We ran PBEsol on CaGeAs2O8 in C2/m and found that its electron effective mass m* is 0.44 m₀.
When Ba2Mg2As2O in I4/mmm is calculated with LDA (remark: doubtful: it includes the strain energy of another functional's geometry), the formation enthalpy is -1.55 eV per atom.